{"formula": "PaPt2Zn", "sg": "R-3m", "xc": "DFT-r2SCAN", "states at the Fermi level per eV per atom of its element (Pa 6d)": 0.75, "states at the Fermi level per eV per atom of its element (Pa 5f)": 1.95, "states at the Fermi level per eV per atom of its element (Pt 5d)": 0.13, "states at the Fermi level per eV per atom of its element (Zn 3d)": 0.011}
{"formula": "Ba2ZnIn7", "sg": "P-4m2", "xc": "DFT-r2SCAN", "reflectance (450 nm) [%]": 63, "reflectance (550 nm) [%]": 60, "reflectance (633 nm) [%]": 58, "reflectance (650 nm) [%]": 58}